an O vacancy with added 2 H near the interface of SiO2 on Si0.75Ge0.25(110) strained to Si, 0.3 Å into the amorphous SiO2 from interface 1; HISS (remark: one site in one model; one charge is only metastable; the passivant doesn't stay bonded at the defect; the same calculation in HSE06 missed its lab check); thermodynamic charge transition level ε(+2/0) referenced to the Si0.75Ge0.25 valence band maximum -1.20 eV; thermodynamic charge transition level ε(+1/0) referenced to the Si0.75Ge0.25 valence band maximum -3.10 eV